* Sc2MgCu2 [P4/mbm]: r²SCAN principal EFG component V<sub>zz</sub> at the Sc site 1.76 ×10²¹ V/m², electric field gradient asymmetry η at the scandium nucleus 0.77, abs(C<sub>Q</sub>) for Sc 9.37 MHz, highest Sc NQR frequency 1.88 MHz, principal EFG component V<sub>zz</sub> at the Mg site 1.80 ×10²¹ V/m², electric field gradient asymmetry η at the magnesium nucleus 0.00
* MnVZr [Amm2, orthorhombic]: r²SCAN mean Zr Bader volume 16.0 Å3, mean V Bader volume 15.8 Å3, mean Mn Bader volume 17.6 Å3
* InIr<sub>8</sub> [I4/mmm, tetragonal]: r²SCAN optical reflectivity R at 450 nm 64 %, optical reflectivity R at 550 nm 69 %, optical reflectivity R at 633 nm 70 %, optical reflectivity R at 650 nm 70 %
* PmRa<sub>2</sub>SbO<sub>6</sub> [Fm-3m, cubic]: HSE06 (remark: 4f levels left out) calculated band gap 5.35 eV
* K2NiSnO4 [C2]: r²SCAN+U electron effective mass along [010] 0.39 m0, electron effective mass perpendicular to the ab plane 0.40 m0, electron effective mass along the a axis 0.46 m0
* CoEr8Ga3 [P6_3mc, no. 186]: r²SCAN average Bader charge of Er 1.16 e, average Bader charge of Co -2.70 e, average Bader charge of Ga -2.19 e
* GeVO<sub>2</sub> [C2/m, monoclinic]: r²SCAN+U Ge 4s electron count per atom (filled states) 1.6, band center ε_4s − E<sub>F</sub> of occupied Ge states -7.27 eV, Ge 4p electron count per atom (filled states) 1.8, band center ε_4p − E<sub>F</sub> of occupied Ge states -4.31 eV, V 3d electron count per atom (filled states) 3.1, band center ε_3d − E<sub>F</sub> of occupied V states -2.80 eV
* Nb<sub>2</sub>PaRbO<sub>8</sub> [P-3m1, trigonal]: r²SCAN average Bader charge of Rb 0.90 e, average Bader charge of Pa 3.08 e, average Bader charge of Nb 2.70 e, average Bader charge of O -1.17 e
* PuAg<sub>3</sub>I<sub>2</sub>Cl<sub>6</sub> [C2/m, monoclinic]: r²SCAN+U magnetic moment at the Pu site 3.95 μB, magnetic moment at the I site -0.13 μB
* PaKO<sub>2</sub>Se [P4mm, tetragonal]: r²SCAN shifted to the HSE06 gap + SOC refractive index n (λ → ∞) 2.16, electronic dielectric constant 4.66, 589 nm refractive index 2.27, long-wavelength birefringence 0.363, birefringence at 589 nm 0.476, Abbe number V<sub>d</sub> 13
* AlMgLiF<sub>6</sub> [P321, trigonal]: r²SCAN mean Li Bader volume 2.9 Å3, mean Mg Bader volume 4.6 Å3, mean Al Bader volume 3.0 Å3, mean F Bader volume 13.2 Å3
* Zn<sub>8</sub>AgPt<sub>4</sub> [Pmm2, orthorhombic]: r²SCAN ε<sub>2</sub>^inter(0.5 eV) 100, ε<sub>2</sub>^inter(0.75 eV) 58, ε<sub>2</sub>^inter(1 eV) 33, ε<sub>2</sub>^inter(1.25 eV) 25, ε<sub>2</sub>^inter(1.5 eV) 22, ε<sub>2</sub>^inter(2 eV) 14
* TiFe2Co [F-43m]: r²SCAN formation enthalpy -0.21 eV/atom
* Cu3Au-type Mn<sub>3</sub>Ge: r²SCAN C<sub>11</sub> 150 GPa, C<sub>12</sub> 50.8 GPa, C<sub>44</sub> 83.2 GPa
* UCuNaTe<sub>3</sub> [Cmcm, orthorhombic]: r²SCAN+rVV10 shifted to the HSE06 gap a-axis refractive index at 589 nm 3.53, n<sub>b</sub>(589 nm) 3.05, refractive index n in the crystallographic c direction at λ = 589 nm 4.00
* BiLi<sub>3</sub>O<sub>3</sub> [P-1, triclinic]: r²SCAN shifted to the HSE06 gap refractive index n (λ → ∞) 1.98, electronic dielectric constant 3.91, 589 nm refractive index 2.05, long-wavelength birefringence 0.050, birefringence at 589 nm 0.055, Abbe number V<sub>d</sub> 19
* LiAgInF5 [C2/c]: r²SCAN convex hull distance ΔE<sub>hull</sub> 25 meV per atom, E<sub>coh</sub> 3.89 eV/atom, crystal density 4.74 g/cm3
* PuAgBaTe<sub>3</sub> [Cmcm, orthorhombic]: r²SCAN+rVV10 average volume per atom 32.9 Å³/atom
* Pd<sub>2</sub>SrBa<sub>4</sub> [Ima2, orthorhombic]: r²SCAN Ba 5p electron count per atom (filled states) 6.0, band center ε_5p − E<sub>F</sub> of occupied Ba states -14.39 eV, Pd 4d electron count per atom (filled states) 9.7, band center ε_4d − E<sub>F</sub> of occupied Pd states -2.84 eV
* CeAgI6 [P-1]: r²SCAN+rVV10 magnetic moment per atom 0.00 Bohr magnetons per atom
* Fe6ZnGe6 [P6/mmm]: r²SCAN bare plasma frequency ω<sub>pl</sub> 2.33 eV, RMS Fermi velocity 2.80 ×10⁵ m/s, electrical resistivity times electron MFP 31.1 ×10⁻¹⁶ Ω m², lowest plasma frequency ω<sub>p</sub> 1.73 eV, Drude plasma energy (maximum over directions) 2.58 eV, electrical resistivity times electron mean free path (ρ·λ) for transport along the best axis 27.8 ×10⁻¹⁶ Ω m²
* ZrAl2Ge [I4/mmm]: r²SCAN abs(C<sub>Q</sub>) for Al 1.47 MHz, highest Al NQR frequency 0.441 MHz, principal EFG component V<sub>zz</sub> at the Ge site 17.1 ×10²¹ V/m², electric field gradient asymmetry η at the germanium nucleus 0.00, abs(C<sub>Q</sub>) for Ge 81.1 MHz, highest Ge NQR frequency 13.5 MHz
* (NH<sub>4</sub>)<sub>2</sub>Zn<sub>2</sub>P<sub>6</sub>O<sub>18</sub>·8H<sub>2</sub>O [P-1, triclinic]: r²SCAN+rVV10 principal EFG component V<sub>zz</sub> at the N site -0.49 ×10²¹ V/m², electric field gradient asymmetry η at the nitrogen nucleus 0.38, abs(C<sub>Q</sub>) for N 0.242 MHz, highest N NQR frequency 0.204 MHz
* In<sub>2</sub>Sc<sub>2</sub>Y<sub>2</sub>O [I4/mmm, tetragonal]: r²SCAN formation enthalpy -1.37 eV/atom